## GaN, vacant Ga site next to a B substitutional on Ga (Va_Ga–B_Ga), charge -1, C1 symmetry, local vibrational mode: the 2nd highest of 6 found about its light atoms
r²SCAN results
remark: may lie within the host's longitudinal optical band
angle of the motion from the c axis (for the defect's B): 34 degrees

## zircon-type HfSiO4, Ti substitutional on Hf next to a B substitutional on Si (Ti_Hf–B_Si), charge -1, C2v symmetry, local vibrational mode: the 3rd highest of 4, in a phonon gap
r²SCAN results
angle of the motion from the c axis (for the defect's B): 89 degrees